AM05 gives HfIn2Al (I-4m2) a mean density of states in a window of roughly ±0.2 eV centred on E_F of 0.328 states/eV per atom and a mean Fermi speed of 6.785 10⁵ m/s. LAK gives cubic perovskite BaMoO3 a mean density of states in a window of roughly ±0.2 eV centred on E_F of 0.419 states/eV per atom. HSE06 gives Sc3Ir2Ni (Cmmm) a mean density of states in a window of roughly ±0.2 eV centred on E_F of 0.365 states/eV per atom. HSE06 gives Sc2RuCo3 (R-3m) a mean density of states in a window of roughly ±0.2 eV centred on E_F of 0.355 states/eV per atom, a spin polarisation near the Fermi level of -14.35 % and a largest local spin magnetic moment μ_spin of 2.067 Bohr magnetons. rVV10 predicts that TaNbCSe2 (P3m1) has a mean density of states in a window of roughly ±0.2 eV centred on E_F of 0.208 states/eV per atom, a VRH shear modulus G of 44.35 GPa, a Young's modulus (Voigt–Reuss–Hill average) of 109.9 GPa, an elastic constant C11 of 235.9 GPa, an elastic constant C12 of 48.74 GPa and an elastic constant C13 of 21.85 GPa. PBEsol predicts that BaRhSnGe2 (I4mm) has a mean density of states in a window of roughly ±0.2 eV centred on E_F of 0.353 states/eV per atom, a VRH shear modulus G of 40.43 GPa, a Young's modulus (Voigt–Reuss–Hill average) of 104.4 GPa, an elastic constant C11 of 143.7 GPa, an elastic constant C12 of 50.50 GPa and an elastic constant C13 of 56.40 GPa. HSE06 gives Hf2RhCu (P4/mmm) a mean density of states in a window of roughly ±0.2 eV centred on E_F of 0.734 states/eV per atom and a mean Fermi speed of 4.049 10⁵ m/s. SCAN predicts that VSe (P63/mmc) (uniaxial strain ε = -1% along [0001]) (remark: not the ground state) has a mean density of states in a window of roughly ±0.2 eV centred on E_F of 0.060 states/eV per atom, a spin polarisation near the Fermi level of 25.99 % and a largest local spin magnetic moment μ_spin of 2.646 Bohr magnetons. LAK gives ordered Ba2Mg0.5Cd0.5 (P4/mmm) a mean density of states in a window of roughly ±0.2 eV centred on E_F of 0.986 states/eV per atom. vdW-DF-cx gives ScRhNiIn (F-43m) a mean density of states in a window of roughly ±0.2 eV centred on E_F of 0.757 states/eV per atom and a mean Fermi speed of 4.100 10⁵ m/s. r²SCAN predicts that Mg4Bi (P-3m1) (remark: doubtful) has a mean density of states in a window of roughly ±0.2 eV centred on E_F of 0.427 states/eV per atom. vdW-DF-cx predicts that Hf2ZrC3 (I4/mmm) has a mean density of states in a window of roughly ±0.2 eV centred on E_F of 0.141 states/eV per atom.